DFT results

According to r²SCAN+U and HSE06, ilmenite-type MnSnO₃ has an electronic permittivity of 3.99, an ionic permittivity of 8.13, a refractive index of 2.00, a birefringence of 0.069, a reflectance below the gap of 0.111 and an electronic polarisability of 7.21 Å³ per formula unit.
According to r2SCAN, Ag3VS4 (space group Pmn21) has an electronic permittivity of 10.0, an ionic permittivity of 3.50, a refractive index of 3.17, a birefringence of 0.122, a reflectance below the gap of 0.271 and an electronic polarisability of 31.7 Å³ per formula unit.
At the r2SCAN level, BaGaB4O8(OH)·H2O (space group P-1) (remark: has imaginary modes) shows an electronic permittivity of 2.62, a refractive index of 1.62, a birefringence of 0.075, a reflectance below the gap of 0.056, an electronic polarisability of 17.1 Å³ per formula unit and a highest polar longitudinal frequency of 3791 cm-1.
According to HSE06, BaAsSe₃ (space group P2₁/c) has an electronic permittivity of 6.02, a refractive index of 2.45, a birefringence of 0.063, a reflectance below the gap of 0.177 and an electronic polarisability of 22.5 Å³ per formula unit.
At the HSE06 level, ScAsS₃ (space group Pnma) shows an electronic permittivity of 6.93, a refractive index of 2.63, a birefringence of 0.398, a reflectance below the gap of 0.202 and an electronic polarisability of 17.6 Å³ per formula unit.
According to r²SCAN+U and HSE06, MgCoF5 (space group C2/c) has an electronic permittivity of 2.32, a refractive index of 1.52, a birefringence of 0.071, a reflectance below the gap of 0.043, an electronic polarisability of 6.10 Å³ per formula unit and a highest polar longitudinal frequency of 736 cm-1.
According to r²SCAN+U and HSE06, orthorhombic Cr₂Mo₃O₁₂ has an electronic permittivity of 3.59, an ionic permittivity of 3.19, a refractive index of 1.89, a birefringence of 0.042, a reflectance below the gap of 0.095 and an electronic polarisability of 30.2 Å³ per formula unit.
At the r²SCAN and HSE06 level, Ba2V2OSe2F2 (space group I4/mmm) shows an electronic permittivity of 4.71, a refractive index of 2.17, a birefringence of 0.260, a reflectance below the gap of 0.136, an electronic polarisability of 22.7 Å³ per formula unit and a highest polar longitudinal frequency of 479 cm-1.
According to HSE06, Ba₃Sr₃As₄P₂ (space group P6̄2m) has an electronic permittivity of 7.16, a refractive index of 2.68, a birefringence of 0.593, a reflectance below the gap of 0.208 and an electronic polarisability of 62.2 Å³ per formula unit.
According to HSE06, GeSbSe (space group Pnna) has an electronic permittivity of 9.79, a refractive index of 3.13, a birefringence of 0.322, a reflectance below the gap of 0.266 and an electronic polarisability of 15.8 Å³ per formula unit.
At the HSE06 level, ABW-type CsAlSiO₄ shows an electronic permittivity of 2.46, a refractive index of 1.57, a birefringence of 0.001, a reflectance below the gap of 0.049 and an electronic polarisability of 8.97 Å³ per formula unit. When CsAlSiO4 (phase not stated) is measured, the refractive index is 1.574 (at 589 nm).
According to HSE06, orthorhombic CuTa2O6 (space group Pmmm) has an electronic permittivity of 4.90, a refractive index of 2.21, a birefringence of 0.136, a reflectance below the gap of 0.143 and an electronic polarisability of 14.3 Å³ per formula unit.
According to r2SCAN, Ag₂SiS₃ (space group Cc) has an electronic permittivity of 6.23, an ionic permittivity of 2.97, a refractive index of 2.50, a birefringence of 0.099, a reflectance below the gap of 0.183 and an electronic polarisability of 19.3 Å³ per formula unit.
At the HSE06 level, In₂SeS₂ (space group P3̄m1) shows an electronic permittivity of 7.42, a refractive index of 2.72, a birefringence of 0.477, a reflectance below the gap of 0.214 and an electronic polarisability of 19.2 Å³ per formula unit.
At the HSE06 level, Lu₆WO₁₂ (space group R3̄) shows an electronic permittivity of 4.06, a refractive index of 2.02, a birefringence of 0.043, a reflectance below the gap of 0.114 and an electronic polarisability of 29.3 Å³ per formula unit.
At the HSE06 level, Ca₂CrVO₇ (space group Cm) shows an electronic permittivity of 3.44, a refractive index of 1.85, a birefringence of 0.082, a reflectance below the gap of 0.090 and an electronic polarisability of 17.2 Å³ per formula unit.